Simulation summary

Formula	System	Method	Remark	Result
a 4-atom Pd cluster on graphene	unreacted with the surface	rev-vdW-DF2	the same calculation in r2SCAN+rVV10 missed its lab check	energy of the heaped or upright form less the flat-lying form -0.76 eV
am-InGaZnO4	O atom (bonded to 2 In and 1 Ga; 3.60 Å from the defect) at interstitial H (charge -1; as a hydroxyl; nearest metals Ga at 2.4 Å, Ga at 2.5 Å, Ga at 2.7 Å, In at 2.8 Å and Ga at 2.9 Å)	r2SCAN meta-GGA	not checked against measurements; a learned potential made the glass; it may ionize in a larger cell; metals trap two of the electrons, and in HSE06 such forms are almost never as stable as charge +1; without the cell's charged background, about 0.2 eV higher per unit of positive charge; with the core hole its sign may differ	O 1s binding energy shift without final-state effects, relative to the O average in the defect-free film -0.02 eV; initial-state contribution to the O 1s binding energy shift, referenced to the same atom with no defect present 0.14 eV
bilayer of MoSSe (S-Mo-Se from the bottom) on MoSe2 in AbA AcA stacking	stacking sequence read from the bottom up, capital letters denote anions, lattice-matched by strain	optB86b-vdW	not checked against measurements; sensitive to the choice of valence shells	energy relative to AbA BaB stacking 72.23 meV per unit cell; spacing of the atomic planes bounding the van der Waals gap 3.669 Å
amorphous In-Ga-Zn oxide (In:Ga:Zn = 1:3:6)	O atom (bonded to 2 In and 2 Zn; 3.04 Å from the defect) at an O vacancy (charge 0; the missing O was bonded to 4 Zn; nearest metals Zn at 1.6 Å, Zn at 1.7 Å, Zn at 1.8 Å, Zn at 1.9 Å and Zn at 2.7 Å)	r2SCAN meta-GGA	not checked against measurements; a learned potential made the glass; with the core hole its sign may differ	O 1s binding energy shift without final-state effects, relative to the O average in the defect-free film 0.06 eV; initial-state contribution to the O 1s binding energy shift, referenced to the same atom with no defect present 0.07 eV
oxygen vacancy in amorphous Ga–Zn–O (Ga:Zn = 2:1)	N = 168 atoms, sample 7	r²SCAN + transition-state theory	a learned potential made the glass; not checked against measurements; corrected for the glass's own relaxation	log10 of the defect diffusion coefficient in cm²/s at 100 °C, with the Fermi level at the CBM and trapping at charge 0 -23.0; log10 of the defect diffusion coefficient in cm²/s at 200 °C, with the Fermi level at the CBM and trapping at charge 0 -18.4; log10 of the defect diffusion coefficient in cm²/s at 300 °C, with the Fermi level at the CBM and trapping at charge 0 -15.5; log10 of the defect diffusion coefficient in cm²/s at 400 °C, with the Fermi level at the CBM and trapping at charge 0 -13.4
elementary step C2H4* → 2CH2* on silicon-terminated IrSi(011) (indexed with b < a < c)	-	rev-vdW-DF2	this method missed its lab check	ETS − EIS, with the adsorbed reactant as initial state 1.50 eV; transition-state energy relative to the gas-phase reactant 0.34 eV
rhombohedral antimony(III) telluride	B at the Sb position (BSb)	DD-RSH-CAM	a further charge may be stable; this method missed its lab check	sole stable charge state 0.00 e
1L-InSe on polar 1L α-In2Se3	1×1 polar layer strained to the 1×1 InSe lattice, with its polarization and tetrahedrally coordinated side toward the overlayer	HSE06 on r²SCAN+rVV10 geometries	not checked against measurements	valence-band maximum (VBM) aligned to the vacuum above the slab (at a fraction 0.26 of the Γ→M line) -5.518 eV; layer-resolved VBM weight (layer 1, numbered bottom to top) 100 %; layer-resolved VBM weight (layer 2, numbered bottom to top) 0.00 %; CBM energy at the Γ point referenced to the top-surface vacuum level -4.267 eV; layer-resolved CBM weight (layer 1, numbered bottom to top) 38 %; layer-resolved CBM weight (layer 2, numbered bottom to top) 62 %
a 5-atom Pd cluster on monolayer WSe2	unreacted with the surface	rev-vdW-DF2	the same calculation in r2SCAN+rVV10 missed its lab check	energy of the heaped or upright form less the flat-lying form -0.41 eV
amorphous ZrO2	one Ne atom, at one cell's bottleneck, centred 1.49 Å from the nearest atom of the undisturbed glass, closest contact Ne to O 2.19 Å	rev-vdW-DF2 on r²SCAN+rVV10 geometries	not checked against measurements; a learned potential made the glass; bonds of the glass change	permeation energy barrier ΔE_perm (top of the easiest pathway through the glass, with the free gas as zero) 3.30 eV; ETS − E_min for diffusion (TS: highest point of the easiest path through the glass, min: lowest-energy site) 2.90 eV
2H-molybdenum diselenide	Al interstitial defect (Al_i)	r²SCAN+rVV10 with HSE06 band edges	a lower state may be missing; a further charge may be stable	highest stable charge q 2 e; q_min (lowest stable charge state) 0.00 e
thermal ALD of TiSi2 on Si-terminated C54-TiSi2(111) from Ti(N(CH3)2)2Cl2, then SiHCl3, then H2	doses: 10 Pa for 2 s then 100 Pa for 10 s then 100 Pa for 10 s, with 5 s purges	a mean-field microkinetic model on r²SCAN+rVV10//rev-vdW-DF2 (worse than guessing on published processes)	this model missed its lab check; growth from the precursor alone may be false; the model has no sink for the precursor's carbon, so any that stays limits growth; saturation is unsure, as dense layers rebuild the surface; no growth of TiSi2, with solid SiC favoured; that may be false, as this functional puts deposition too far uphill; the precursor alone deposits more if its residues can form a compound	net GPC (Si, 300 °C) -0.013 atoms/nm²; net GPC (Ti, 300 °C) -0.0067 atoms/nm²
isolated neutral Na–Zn diatomic system	state: lowest found, energy reference: free atoms	scalar-relativistic CCSD(T)	not checked against measurements	interatomic potential at 0.45 Å 894.1 eV; interatomic potential at 0.5 Å 657.4 eV; interatomic potential at 0.6 Å 378.2 eV; interatomic potential at 0.7 Å 232.8 eV; interatomic potential at 0.8 Å 144.2 eV; interatomic potential at 0.9 Å 87.70 eV
reaction Rh(C2H4)2(Cp)* + H* → Rh(C2H4)2* + CpH* on Si-terminated MnP-type RhSi(011) (axes b < a < c)	-	optB88-vdW//rev-vdW-DF2	this method puts whole depositions too far uphill	reaction energy for separately adsorbed reactants and products -2.07 eV
gas-phase reaction Cu(NMe2) → CuH + MeN=CH2	-	transition-state theory on PBE0-D3(BJ)	not checked against measurements	lg(k∞/s⁻¹) at T = 200 °C -2.3; lg(k∞/s⁻¹) at T = 300 °C 0.5; lg(k∞/s⁻¹) at T = 400 °C 2.4
SiFI3 adsorbed at the Ni-terminated (100) face of δ-Ni2Si, with axes b < a < c	-	rev-vdW-DF2	this method missed its lab check	binding energy to the surface (negative if bound) -1.79 eV; formation energy relative to HF(g), SiH4(g), HI(g) and H2(g) -4.96 eV